First-principles data

1. ScLaBiAlO6 (R3, rhombohedral): HSEsol (remark: doubtful: it includes the strain energy of another functional's geometry) energy of mixing from ScBi2AlO6 and ScLa2AlO6 in the R3 structure 10.72 meV/atom